Computed values

formula  case  functional  remark  net Mo growth per cycle (100 °C) [atoms/nm²]  net Mo growth per cycle (200 °C) [atoms/nm²]  net Mo growth per cycle (300 °C) [atoms/nm²]  net Mo growth per cycle (400 °C) [atoms/nm²]
thermal ALD of Mo on Mo(110) using MoF$_{5}$ and HCOOH  doses: 10 Pa for 2 s then 100 Pa for 10 s, with 5 s purges  a mean-field microkinetic model on RPBE//rev-vdW-DF2 (worse than guessing on published processes)  this model missed its lab check; saturation is unsure, as dense layers rebuild the surface; no growth of Mo; that may be false, as this functional puts deposition too far uphill  0.00  0.00  -0.023  0.00